Compound & Space group & Case & Method & Remark & Result \\
\hline
tantalum mononitride & P$\bar{6}$m2, hexagonal & WC prototype, tensile loading in the [0001] direction at fixed hydrostatic pressure P = 4 GPa, other stresses relaxed, stress and strain referenced to equilibrium at P & r²SCAN & - & strain enthalpy (at 1% tensile strain) 2.7 meV/atom; strain enthalpy (at 2.5% tensile strain) 16.5 meV/atom; strain enthalpy (at 5% tensile strain) 63.4 meV/atom; strain enthalpy (at 7.5% tensile strain) 137.2 meV/atom; strain enthalpy (at 10% tensile strain) 234.8 meV/atom; strain enthalpy (at 12.5% tensile strain) 353.4 meV/atom \\
carbon & Fd$\bar{3}$m, cubic & shear plane (111), shear direction [11$\bar{2}$], constant isotropic confining pressure 4 GPa, all other stresses relaxed, stress and strain zeroed after pressurization & r²SCAN & - & strain enthalpy (at 21% shear strain) 349.5 meV/atom; strain enthalpy (at 24.5% shear strain) 458.3 meV/atom; strain enthalpy (at 28% shear strain) 574.3 meV/atom; strain enthalpy (at 31.5% shear strain) 692.5 meV/atom; strain enthalpy (at 33.2% shear strain) 748.1 meV/atom \\
Ta & Im-3m & under a constant hydrostatic pressure of 8 GPa, in tension along [100], other stresses relaxed, stress and strain counted from the hydrostatic state & r²SCAN & - & strain enthalpy (at 15% tensile strain) 145.3 meV/atom; strain enthalpy (at 16.5% tensile strain) 168.2 meV/atom; strain enthalpy (at 17.5% tensile strain) 183.4 meV/atom; strain enthalpy (at 18.1% tensile strain) 192.6 meV/atom; strain enthalpy (at 18.8% tensile strain) 201.7 meV/atom; strain enthalpy (at 20% tensile strain) 218.7 meV/atom \\
Si & Fd-3m & under a constant hydrostatic pressure of 8 GPa, in shear on (111) along [11-2], other stresses relaxed, stress and strain counted from the hydrostatic state & r²SCAN & - & strain enthalpy (at 21% shear strain) 117.8 meV/atom; strain enthalpy (at 24.5% shear strain) 149.8 meV/atom; strain enthalpy (at 28% shear strain) 182.9 meV/atom; strain enthalpy (at 31.5% shear strain) 216.4 meV/atom; strain enthalpy (at 35% shear strain) 249.4 meV/atom \\
WSi2 & I4/mmm & C11b structure, under a constant hydrostatic pressure of 8 GPa, in tension along [100], other stresses relaxed, stress and strain counted from the hydrostatic state & r²SCAN & past the first instability in r2SCAN & strain enthalpy (at 15% tensile strain) 304.7 meV/atom; strain enthalpy (at 16.2% tensile strain) 346.7 meV/atom; strain enthalpy (at 17.5% tensile strain) 386.7 meV/atom \\
gallium(III) nitride & P6$_3$mc, hexagonal & wurtzite-type, uniaxial tension along [2$\bar{1}$$\bar{1}$0] superimposed on a constant 4 GPa hydrostatic pressure, other stresses relaxed, stress and strain excluding the hydrostatic preload & r²SCAN & - & strain enthalpy (at 26.2% tensile strain) 443.8 meV/atom \\
nickel monoaluminide & Pm$\bar{3}$m, cubic & uniaxial tension along [111] superimposed on a constant hydrostatic pressure of 8 GPa, other stress components relaxed, stress and strain relative to the hydrostatic state & r²SCAN & past the first instability in r2SCAN & strain enthalpy (at 30% tensile strain) 473.3 meV/atom; strain enthalpy (at 32.5% tensile strain) 519.8 meV/atom \\
aluminium nitride & P6$_3$mc, hexagonal & wurtzite-type, uniaxial tension along [2$\bar{1}$$\bar{1}$0] superimposed on a constant 4 GPa hydrostatic pressure, other stresses relaxed, stress and strain excluding the hydrostatic preload & r²SCAN & - & strain enthalpy (at 1% tensile strain) 1.1 meV/atom; strain enthalpy (at 2.5% tensile strain) 6.7 meV/atom; strain enthalpy (at 5% tensile strain) 25.4 meV/atom; strain enthalpy (at 7.5% tensile strain) 54.4 meV/atom; strain enthalpy (at 10% tensile strain) 91.7 meV/atom; strain enthalpy (at 12.5% tensile strain) 135.6 meV/atom \\
Ge & Fd-3m & under a constant hydrostatic pressure of 4 GPa, in tension along [111], other stresses relaxed, stress and strain counted from the hydrostatic state & r²SCAN & - & strain enthalpy (at 15% tensile strain) 207.8 meV/atom; strain enthalpy (at 17.5% tensile strain) 266.3 meV/atom; strain enthalpy (at 20% tensile strain) 326.0 meV/atom; strain enthalpy (at 22.5% tensile strain) 385.4 meV/atom; strain enthalpy (at 25% tensile strain) 442.9 meV/atom \\
copper & Fm$\bar{3}$m, cubic & shear plane (111), shear direction [11$\bar{2}$], constant isotropic confining pressure 4 GPa, all other stresses relaxed, stress and strain zeroed after pressurization & r²SCAN & - & strain enthalpy (at 15.8% shear strain) 20.6 meV/atom; strain enthalpy (at 17.5% shear strain) 23.6 meV/atom \\
wolfram & Im$\bar{3}$m, cubic & stretched along [111] with all other stress components relaxed to a constant 2 GPa hydrostatic tension, stress and strain in excess of their hydrostatic values & r²SCAN & - & strain enthalpy (at 30% tensile strain) 800.7 meV/atom \\
gallium(III) arsenide & F$\bar{4}$3m, cubic & uniaxial tension along [100] superimposed on a constant hydrostatic pressure of 4 GPa, other stress components relaxed, stress and strain relative to the hydrostatic state & r²SCAN & - & strain enthalpy (at 15% tensile strain) 144.7 meV/atom; strain enthalpy (at 17.5% tensile strain) 196.3 meV/atom; strain enthalpy (at 20% tensile strain) 254.3 meV/atom; strain enthalpy (at 22.5% tensile strain) 317.7 meV/atom; strain enthalpy (at 25% tensile strain) 384.7 meV/atom; strain enthalpy (at 27.5% tensile strain) 454.0 meV/atom \\